Calculated properties

Compound	System	Functional	Remark	Lower estimate of log10 of the relative uptake rate, Cu(111) vs. Si3N4, at T = 250 °C	Lower estimate of log10 of the relative uptake rate, Cu(111) vs. Si3N4, at T = 350 °C	Upper bound on log10 of the uptake-rate ratio, Cu(111) to Si3N4, at 250 °C	Upper bound on log10 of the uptake-rate ratio, Cu(111) to Si3N4, at 350 °C
Cu(111) (bare) against a-Si3N4 terminated by NH2 at 4.3 per nm² and NH at 4.3 per nm²	initial uptake of tetrakis(tert-butoxo)hafnium after the inhibitor 3-hexyne (100 Pa; a layer with a one-molecule gap in each cell wherever it stays), partial pressure of the precursor: 10 Pa	transition-state theory on optB88-vdW//r²SCAN+rVV10 (no better than guessing on published processes)	r2SCAN+rVV10 missed its lab check on sticking probabilities; first steps on ideal surfaces, not a film's selectivity; one patch of a glass that a learned potential made; the limits are for a further step that takes 1 s or no time; the slab has a lower form; this approach missed its lab check on selectivity; uptake on Cu(111) is rough	-3.7	-4.7	-0.7	-0.3